Computed values

Within r2SCAN meta-GGA, Hf2TaPd (P4/mmm) is found to have an ε2^inter(3 eV) of 9.4 and an ε2^inter(5 eV) of 11.
KAmN4H8 (C2/c, monoclinic) was studied in r²SCAN shifted to the HSE06 gap, where its direct-transition absorption onset at α = 1 × 10⁴ cm⁻¹ equals 2.78 eV, its calculated absorption edge offset above Eg equals 0.04 eV, its direct-transition absorption onset at α = 10 × 10⁴ cm⁻¹ equals 2.80 eV, its α_dir(589 nm) equals 0.00 per μm and its photovoltaic efficiency limit of a 0.5 μm film from direct optical transitions equals 7.0 %.
Within r2SCAN meta-GGA, CuRhTa (Imm2, orthorhombic) is found to have a cell volume per atom of 14 A^3/atom.
Within r²SCAN+U, NpPbRb2Br8 (P2/m, monoclinic) is found to have a number of electrons in occupied 5f states per Np atom of 3.8, a centroid of the occupied Np 5f PDOS (E_VBM = 0) of -1.72 eV, a number of electrons in occupied 4p states per Br atom of 5.4 and a centroid of the occupied Br 4p PDOS (E_VBM = 0) of -1.63 eV.